| crystal | space group | system | theory | V/N [Å³ per atom] |
|---|---|---|---|---|
| Ag1 Al4 | R-3m, #166 | -1% [11-20] uniaxial strain | PET-OMAD-S (machine-learned potential) | 16.1 |
| Al1 Cu1 Pt1 Ti1 | F-43m, #216 | - | r2SCAN meta-GGA | 14.3 |